DFT results

We ran HSE on Ag2FeGaTe4 (P-4m2) and found that its calculated smallest direct gap is 0.79 eV and its calculated fundamental gap including spin–orbit effects is 0.78 eV.